Computed values

[DFT (r2SCAN)] zinc-blende gallium monoarsenide, platinum substitutional on gallium (PtGa), most stable geometry for each charge state (remark: the spin is unsure): defect relaxation volume for q = 0 = 0.2 Å^3, dE_f/dε for biaxial strain in the (001) plane, tension positive, q = 0 = -1 meV/%, formation energy change per unit tensile strain under [110] uniaxial stress, defect charge 0 = 0 meV/%
[PBEsol on r2SCAN geometries] gold dialuminide in Fm-3m, No. 225, silicon substitutional on gold (SiAu) (remark: not checked against measurements): dissolution energy of Si with elemental bulk Si and Au as reference states = 1.43 eV
[HSE06 ΔSCF on r2SCAN geometries] wurtzite gallium mononitride, beryllium–scandium defect pair (Be_i–Sc_Ga), charge +2, atom: N with 1 Be at 1.63 Å, 3 Ga at 2.02 to 2.03 Å and 1 Sc at 2.16 Å, 1.6 Å from the defect (remark: such values missed their lab check): N 1s core-level shift (CLS) referenced to the ideal bulk crystal = 1.21 eV
[harmonic transition-state theory on rev-vdW-DF2] the reaction SiH3N(CH3)2* → SiH2N(CH3)2* + H* on Si-terminated PtSi(011) (axes b < a < c) precovered with 3.8 N(CH3)2 per nm², 1.58 nm² cell (remark: this method missed its lab check on clean surfaces' barriers; any barrier to entering the layer is left out; may be too fast, as any rise to the separated fragments isn't counted): log10 of the reactive sticking probability at 300 °C, assuming no blocking by the layer = -5.7
[HISS] m-zirconium(IV) oxide, nitrogen substitutional on oxygen (NO), on O bonded to 3 Zr at 2.09 Å on average, magnetization 1 μB per cell at charge +4 and 0 μB per cell at charge +3, not the lowest-energy form at charge +4 (remark: it has rearranged away from the named sites; one charge is never the lowest (negative U); the spin is unsure; such values missed their lab check): PL band width W(0 K) for electron capture by the +4 state = 0.63 eV
[HSE06 at r2SCAN's lattice] zinc-blende ZnTe, phosphorus–aluminum defect pair (PTe–AlZn), charge 0, C3v symmetry, local vibrational mode: the 3rd highest of 6 found about its light atoms, 2-fold degenerate (remark: the defect has a further local mode, which wasn't calculated; further local modes may be missing): harmonic mode frequency ω (64-site supercell, Brillouin zone sampled at one point) = 282 cm^-1
[r2SCAN with HSE06 band edges] rhombohedral LaAlO3 in R-3c, interstitial As (remark: a lower state may be missing; r2SCAN misplaces the host's 4f levels; the host's gap may be too narrow): transition level ε(+1/+3) measured from the VBM = 2.45 eV, transition level ε(+1/+3) measured down from the CBM = 2.87 eV, transition level ε(-1/+1) measured from the VBM = 3.95 eV, transition level ε(-1/+1) measured down from the CBM = 1.36 eV
[HSE06 at r2SCAN's lattice] bixbyite diindium trioxide, titanium–silicon defect pair (TiIn–SiIn), charge +2, C1 symmetry, local vibrational mode: the highest of 5 found about its light atoms, mainly a stretch of O-Si (remark: its lab check passed, but had no case like this): harmonic frequency = 793 cm^-1